Computed values

A neutral Se atom on Ge's site in Cl-covered Ge(110) (1.36 nm² cell) was studied in HSE06-D3(BJ)//r²SCAN+rVV10 (remark: r2SCAN+rVV10 missed its lab check; includes the strain of a crowded layer; its electronic state is in doubt), where its segregation energy from layer 6 to the outermost layer, with the receiving site's Cl lost to the gas phase as ½ Cl₂ (negative values favour segregation) equals -0.13 eV.